First-principles data

formula & functional & work per unit area to separate the interface into two free surfaces [J m-2] & shortest nearest-neighbour distance across the interface [angstrom] & interfacial dipole [eV] \\
\hline
CaF$_{2}$(110) [Fm-3m]/Cu$_{3}$TaSe$_{4}$(110) [P-43m] junction & r²SCAN+rVV10 & 0.612 & 1.90 & -0.712 \\
LiBr(100) [Fm-3m]/LiI(100) [Fm-3m] junction & r²SCAN+rVV10 & 0.185 & 2.80 & -0.322 \\